{"formula": "SrHfZn4", "sg": "P6/mmm", "xc": "r2SCAN", "plasma energy ħω_p [eV]": 3.90, "vF,rms [×10⁵ m/s]": 5.61, "ρ0 × λ [×10⁻¹⁶ Ω m²]": 19.0, "minimum plasma frequency [eV]": 2.08, "ħω_p (max) [eV]": 4.54, "best-axis ρλ [×10⁻¹⁶ Ω m²]": 14.4}
{"formula": "ZrGa2", "sg": "I41/amd", "xc": "r2SCAN", "plasma energy ħω_p [eV]": 3.93, "vF,rms [×10⁵ m/s]": 5.50, "ρ0 × λ [×10⁻¹⁶ Ω m²]": 18.7, "minimum plasma frequency [eV]": 3.44, "ħω_p (max) [eV]": 4.15, "best-axis ρλ [×10⁻¹⁶ Ω m²]": 16.3}
{"formula": "Mg₂Cu₂Ga₃", "sg": "C2/m, #12", "xc": "r2SCAN", "plasma energy ħω_p [eV]": 6.77, "vF,rms [×10⁵ m/s]": 10.8, "ρ0 × λ [×10⁻¹⁶ Ω m²]": 12.2, "minimum plasma frequency [eV]": 6.45, "ħω_p (max) [eV]": 6.97, "best-axis ρλ [×10⁻¹⁶ Ω m²]": 11.3}
{"formula": "MgZrCoNi", "sg": "F-43m", "xc": "r2SCAN", "plasma energy ħω_p [eV]": 3.91, "vF,rms [×10⁵ m/s]": 4.66, "ρ0 × λ [×10⁻¹⁶ Ω m²]": 15.5}
{"formula": "ordered CaAu₃Ge₀.₅Si₀.₅", "sg": "Pmmn, #59", "xc": "r2SCAN", "plasma energy ħω_p [eV]": 4.22, "vF,rms [×10⁵ m/s]": 6.91, "ρ0 × λ [×10⁻¹⁶ Ω m²]": 21.2, "minimum plasma frequency [eV]": 3.40, "ħω_p (max) [eV]": 4.79, "best-axis ρλ [×10⁻¹⁶ Ω m²]": 18.5}
{"formula": "Ba₂AlSbAs", "sg": "P2₁/m, #11", "xc": "r²SCAN+rVV10", "plasma energy ħω_p [eV]": 2.29, "vF,rms [×10⁵ m/s]": 4.49, "ρ0 × λ [×10⁻¹⁶ Ω m²]": 44.2, "minimum plasma frequency [eV]": 0.96, "ħω_p (max) [eV]": 3.67, "best-axis ρλ [×10⁻¹⁶ Ω m²]": 17.7}
{"formula": "ordered BaMg₂.₅Zn₂.₅", "sg": "Pmmm, #47", "xc": "r2SCAN", "plasma energy ħω_p [eV]": 4.45, "vF,rms [×10⁵ m/s]": 5.87, "ρ0 × λ [×10⁻¹⁶ Ω m²]": 15.8, "minimum plasma frequency [eV]": 3.65, "ħω_p (max) [eV]": 5.70, "best-axis ρλ [×10⁻¹⁶ Ω m²]": 10.7}
{"formula": "Sr₂Pd₃ZnAl₄", "sg": "P-4m2, #115", "xc": "r2SCAN", "plasma energy ħω_p [eV]": 4.74, "vF,rms [×10⁵ m/s]": 5.90, "ρ0 × λ [×10⁻¹⁶ Ω m²]": 13.7, "minimum plasma frequency [eV]": 3.48, "ħω_p (max) [eV]": 5.26, "best-axis ρλ [×10⁻¹⁶ Ω m²]": 10.9}
{"formula": "NiIr₄In₅", "sg": "P4/mmm, #123", "xc": "r2SCAN", "plasma energy ħω_p [eV]": 5.26, "vF,rms [×10⁵ m/s]": 6.85, "ρ0 × λ [×10⁻¹⁶ Ω m²]": 13.6, "minimum plasma frequency [eV]": 4.96, "ħω_p (max) [eV]": 5.82, "best-axis ρλ [×10⁻¹⁶ Ω m²]": 11.4}
{"formula": "Ba2Ti2O5", "sg": "Pmmm", "xc": "r²SCAN+U", "plasma energy ħω_p [eV]": 2.21, "vF,rms [×10⁵ m/s]": 4.45, "ρ0 × λ [×10⁻¹⁶ Ω m²]": 49.5, "minimum plasma frequency [eV]": 1.08, "ħω_p (max) [eV]": 3.15, "best-axis ρλ [×10⁻¹⁶ Ω m²]": 29.8}
{"formula": "Sr2RhSn2", "sg": "C2/m", "xc": "r2SCAN", "plasma energy ħω_p [eV]": 2.56, "vF,rms [×10⁵ m/s]": 3.66, "ρ0 × λ [×10⁻¹⁶ Ω m²]": 31.7, "minimum plasma frequency [eV]": 1.51, "ħω_p (max) [eV]": 3.59, "best-axis ρλ [×10⁻¹⁶ Ω m²]": 17.5}
{"formula": "La₂Pd₄AgSi₃", "sg": "P-4m2, #115", "xc": "r2SCAN", "plasma energy ħω_p [eV]": 4.28, "vF,rms [×10⁵ m/s]": 4.99, "ρ0 × λ [×10⁻¹⁶ Ω m²]": 14.6, "minimum plasma frequency [eV]": 3.29, "ħω_p (max) [eV]": 4.70, "best-axis ρλ [×10⁻¹⁶ Ω m²]": 12.3}
{"formula": "PrCuGa₃", "sg": "I4mm, #107", "xc": "r2SCAN", "plasma energy ħω_p [eV]": 4.95, "vF,rms [×10⁵ m/s]": 7.91, "ρ0 × λ [×10⁻¹⁶ Ω m²]": 17.7, "minimum plasma frequency [eV]": 4.22, "ħω_p (max) [eV]": 5.27, "best-axis ρλ [×10⁻¹⁶ Ω m²]": 16.2}
{"formula": "LaHfRh₂", "sg": "Cmcm, #63", "xc": "r2SCAN", "plasma energy ħω_p [eV]": 4.03, "vF,rms [×10⁵ m/s]": 4.69, "ρ0 × λ [×10⁻¹⁶ Ω m²]": 15.1, "minimum plasma frequency [eV]": 2.25, "ħω_p (max) [eV]": 5.00, "best-axis ρλ [×10⁻¹⁶ Ω m²]": 10.6}
{"formula": "Sc₆Fe₂Ge", "sg": "Immm, #71", "xc": "r2SCAN", "plasma energy ħω_p [eV]": 1.51, "vF,rms [×10⁵ m/s]": 1.57, "ρ0 × λ [×10⁻¹⁶ Ω m²]": 38.2, "minimum plasma frequency [eV]": 1.12, "ħω_p (max) [eV]": 1.82, "best-axis ρλ [×10⁻¹⁶ Ω m²]": 27.3}
{"formula": "Mn4CoGaN2", "sg": "P-6m2", "xc": "r2SCAN", "plasma energy ħω_p [eV]": 2.37, "vF,rms [×10⁵ m/s]": 2.34, "ρ0 × λ [×10⁻¹⁶ Ω m²]": 22.1, "minimum plasma frequency [eV]": 1.68, "ħω_p (max) [eV]": 2.65, "best-axis ρλ [×10⁻¹⁶ Ω m²]": 17.9}
{"formula": "Sc5Co4Rh", "sg": "P4/mmm", "xc": "r2SCAN", "plasma energy ħω_p [eV]": 2.93, "vF,rms [×10⁵ m/s]": 4.28, "ρ0 × λ [×10⁻¹⁶ Ω m²]": 26.0, "minimum plasma frequency [eV]": 2.38, "ħω_p (max) [eV]": 3.17, "best-axis ρλ [×10⁻¹⁶ Ω m²]": 21.6}
{"formula": "Zr5TiRu4", "sg": "P4/mmm", "xc": "r2SCAN", "plasma energy ħω_p [eV]": 3.40, "vF,rms [×10⁵ m/s]": 4.47, "ρ0 × λ [×10⁻¹⁶ Ω m²]": 20.5, "minimum plasma frequency [eV]": 2.56, "ħω_p (max) [eV]": 3.76, "best-axis ρλ [×10⁻¹⁶ Ω m²]": 16.7}
{"formula": "Ba₆Au₅As", "sg": "Immm, #71", "xc": "r2SCAN", "plasma energy ħω_p [eV]": 2.68, "vF,rms [×10⁵ m/s]": 3.60, "ρ0 × λ [×10⁻¹⁶ Ω m²]": 27.0, "minimum plasma frequency [eV]": 2.52, "ħω_p (max) [eV]": 2.98, "best-axis ρλ [×10⁻¹⁶ Ω m²]": 21.7}
{"formula": "CaRu₂B₂", "sg": "I4/mmm, #139", "xc": "r2SCAN", "plasma energy ħω_p [eV]": 2.64, "vF,rms [×10⁵ m/s]": 3.43, "ρ0 × λ [×10⁻¹⁶ Ω m²]": 26.0, "minimum plasma frequency [eV]": 1.39, "ħω_p (max) [eV]": 3.09, "best-axis ρλ [×10⁻¹⁶ Ω m²]": 19.9}
{"formula": "Sc₆Cu₅Si", "sg": "Cmmm, #65", "xc": "r2SCAN", "plasma energy ħω_p [eV]": 3.51, "vF,rms [×10⁵ m/s]": 3.77, "ρ0 × λ [×10⁻¹⁶ Ω m²]": 15.8, "minimum plasma frequency [eV]": 3.06, "ħω_p (max) [eV]": 3.93, "best-axis ρλ [×10⁻¹⁶ Ω m²]": 12.7}
{"formula": "RhPt₂Ga₈", "sg": "C2/m, #12", "xc": "r2SCAN", "plasma energy ħω_p [eV]": 4.59, "vF,rms [×10⁵ m/s]": 6.58, "ρ0 × λ [×10⁻¹⁶ Ω m²]": 17.0, "minimum plasma frequency [eV]": 4.06, "ħω_p (max) [eV]": 5.24, "best-axis ρλ [×10⁻¹⁶ Ω m²]": 14.7}
{"formula": "La₂RhPd₃Al₄", "sg": "P-4m2, #115", "xc": "r2SCAN", "plasma energy ħω_p [eV]": 3.89, "vF,rms [×10⁵ m/s]": 3.94, "ρ0 × λ [×10⁻¹⁶ Ω m²]": 14.0, "minimum plasma frequency [eV]": 2.56, "ħω_p (max) [eV]": 4.40, "best-axis ρλ [×10⁻¹⁶ Ω m²]": 10.9}
{"formula": "Na2US3", "sg": "C2/m", "xc": "r2SCAN", "plasma energy ħω_p [eV]": 0.39, "vF,rms [×10⁵ m/s]": 1.10, "ρ0 × λ [×10⁻¹⁶ Ω m²]": 381, "minimum plasma frequency [eV]": 0.12, "ħω_p (max) [eV]": 0.48, "best-axis ρλ [×10⁻¹⁶ Ω m²]": 252}